Q: What does r2SCAN with spin–orbit coupling give for CsAgZrS3 (space group P2_1/m)?
A: The spin splitting ΔEVB is 0.00 meV, the coefficient α of the SOC-induced valence-band spin splitting is 0.00 eV Å, the SOC-induced conduction-band spin splitting is 0.00 meV and the k-linear conduction-band spin-splitting coefficient is 0.00 eV Å.

Q: What does r2SCAN with spin–orbit coupling give for C17H23Cl2N3O2Zn (space group P1)?
A: The spin splitting ΔEVB is 5 meV and the SOC-induced conduction-band spin splitting is 0.00 meV.

Task: estimate the r2SCAN with spin–orbit coupling result for Ba3GeO5 (space group I4/mcm).
Answer: spin splitting ΔEVB 0.00 meV, coefficient α of the SOC-induced valence-band spin splitting 0.00 eV Å, SOC-induced conduction-band spin splitting 0.00 meV and k-linear conduction-band spin-splitting coefficient 0.00 eV Å

Task: estimate the r2SCAN with spin–orbit coupling result for Fr2ThF6 (space group P-62m).
Answer: spin splitting ΔEVB 49 meV and SOC-induced conduction-band spin splitting 0.00 meV

Q: What does r2SCAN with spin–orbit coupling give for Pb4Bi2S7 (space group R-3m)?
A: The spin splitting ΔEVB is 0.00 meV, the coefficient α of the SOC-induced valence-band spin splitting is 0.00 eV Å, the SOC-induced conduction-band spin splitting is 0.00 meV and the k-linear conduction-band spin-splitting coefficient is 0.00 eV Å.

Q: What does r2SCAN with spin–orbit coupling give for Ag2Sb2S5 (space group P-1)?
A: The spin splitting ΔEVB is 0.00 meV, the coefficient α of the SOC-induced valence-band spin splitting is 0.00 eV Å, the SOC-induced conduction-band spin splitting is 0.00 meV and the k-linear conduction-band spin-splitting coefficient is 0.00 eV Å.

Q: What does r2SCAN with spin–orbit coupling give for CdZnSn2As4 (space group I-4)?
A: The spin splitting ΔEVB is 1 meV, the SOC-induced conduction-band spin splitting is 1 meV and the k-linear conduction-band spin-splitting coefficient is 0.38 eV Å.

Task: estimate the r2SCAN with spin–orbit coupling result for C14H11ClN2OS (space group P-1).
Answer: spin splitting ΔEVB 0.00 meV, coefficient α of the SOC-induced valence-band spin splitting 0.00 eV Å, SOC-induced conduction-band spin splitting 0.00 meV and k-linear conduction-band spin-splitting coefficient 0.00 eV Å

Task: estimate the r2SCAN with spin–orbit coupling result for LuScS2Cl2 (space group Pmm2).
Answer: spin splitting ΔEVB 0.00 meV, coefficient α of the SOC-induced valence-band spin splitting 0.06 eV Å and SOC-induced conduction-band spin splitting 9 meV

Q: What does r2SCAN with spin–orbit coupling give for Rb2UO2I4 (space group C2/m)?
A: The spin splitting ΔEVB is 0.00 meV, the coefficient α of the SOC-induced valence-band spin splitting is 0.00 eV Å, the SOC-induced conduction-band spin splitting is 0.00 meV and the k-linear conduction-band spin-splitting coefficient is 0.00 eV Å.

Task: estimate the r2SCAN with spin–orbit coupling result for In4SnS7 (space group Pc).
Answer: spin splitting ΔEVB 0.00 meV and SOC-induced conduction-band spin splitting 0.00 meV

Task: estimate the r2SCAN with spin–orbit coupling result for Tl5I4Cl (space group I4).
Answer: spin splitting ΔEVB 0.00 meV, coefficient α of the SOC-induced valence-band spin splitting 0.08 eV Å, SOC-induced conduction-band spin splitting 3 meV and k-linear conduction-band spin-splitting coefficient 0.12 eV Å